GeSnC2 (space group R3m), (11-20) surface, 5.1 Å film by PET-OMat-S (machine-learned potential) => E$_{surf}$ 0.72 J m-2
SrBiO$_2$I(100) slab (space group #63), 8.8 Å slab by DFT (r2SCAN) => E$_{surf}$ 0.92 J m-2
ordered Mg$_{0.25}$Cd$_{0.25}$Zn$_{0.5}$O(11$\bar{2}$0) slab (space group #156), 5.0 Å slab by DFT-PBEsol => E$_{surf}$ 1.01 J m-2
ordered InP$_{0.5}$As$_{0.5}$(11$\bar{2}$0) slab (space group #160), 10.6 Å slab by rev-vdW-DF2 (remark: doubtful: it includes the strain energy of another functional's geometry) => E$_{surf}$ 0.65 J m-2
SrZn$_2$Sb$_2$(10$\bar{1}$1) slab (space group #164), 6.9 Å slab by PET-OMat-S (machine-learned potential) => E$_{surf}$ 0.45 J m-2
PbCaO$_2$(100) slab (space group #51), 4.9 Å slab by DFT-PBE => E$_{surf}$ 0.26 J m-2
Na$_6$ZnSn$_2$(010) slab (space group #12), 10.9 Å slab by PET-OMAD-S (machine-learned potential) => E$_{surf}$ 0.38 J m-2
BAl$_2$As$_2$Sb(100) slab (space group #44), 5.8 Å slab by DFT (LDA) (remark: doubtful: it includes the strain energy of another functional's geometry) => E$_{surf}$ 1.00 J m-2
rutile-type CaBr$_2$(001) slab, 11.0 Å slab by SCAN (remark: doubtful: it includes the strain energy of another functional's geometry) => E$_{surf}$ 0.39 J m-2
AgIn(11$\bar{2}$0) slab (space group #187), 8.1 Å slab by DFT-PBE => E$_{surf}$ 0.38 J m-2
ordered Ba$_{0.1}$Sr$_{0.1}$Ca$_{0.8}$(110) slab (space group #83), 12.4 Å slab by DFT (r2SCAN) (remark: doubtful: it includes the strain energy of another functional's geometry) => E$_{surf}$ 0.57 J m-2
ZrTiN(100) slab (space group #31), 6.4 Å slab by DFT (LDA) => E$_{surf}$ 2.71 J m-2
In2Ga2AlAs5 (space group R3m), (11-20) surface, 4.2 Å film by DFT-PBE => E$_{surf}$ 0.40 J m-2
ordered Hf$_{0.5}$Zr$_{0.5}$C(10$\bar{1}$0) slab (space group #166), 4.7 Å slab by DFT-PBE (remark: doubtful: it includes the strain energy of another functional's geometry) => E$_{surf}$ 3.98 J m-2
Ta2O5 (space group Cmmm), (010) surface, 6.6 Å film by RPBE => E$_{surf}$ 0.52 J m-2
stishovite (SiO$_2$), (100) slab, 8.4 Å slab by SevenNet-0 (machine-learned potential) => E$_{surf}$ 1.07 J m-2 [experimental value: SiO2 (amorphous): mean surface energy 0.26 J/m² (siloxane (Si-O-Si) surface)]
LaCoSi(100) slab (space group #129), 4.1 Å slab by DFT-PBE => E$_{surf}$ 1.20 J m-2
C$_7$Si(11$\bar{2}$0) slab (space group #156), 5.3 Å slab by DFT-PBE (remark: doubtful: it includes the strain energy of another functional's geometry) => E$_{surf}$ 0.63 J m-2
BaCoMnGe$_2$(010) slab (space group #43), 5.3 Å slab by SevenNet-0 (machine-learned potential) => E$_{surf}$ 0.77 J m-2
ordered Mg$_{0.25}$Cd$_{0.5}$Hg$_{0.25}$Se(010) slab (space group #8), 6.4 Å slab by PET-MAD-S 1.6 (machine-learned potential) => E$_{surf}$ 0.40 J m-2
TiAlN2 (space group P3m1), (11-20) surface, 7.9 Å film by DFT (LDA) (remark: doubtful: it includes the strain energy of another functional's geometry) => E$_{surf}$ 1.96 J m-2
MgGeO$_3$ ilmenite(0001) slab, 9.2 Å slab by RPBE => E$_{surf}$ 0.74 J m-2
AuCd-type MoPt(100) slab, 6.8 Å slab by PET-MAD-S 1.6 (machine-learned potential) => E$_{surf}$ 2.58 J m-2
CuNiAl(100) slab (space group #107), 5.9 Å slab by PET-OMat-S (machine-learned potential) => E$_{surf}$ 1.89 J m-2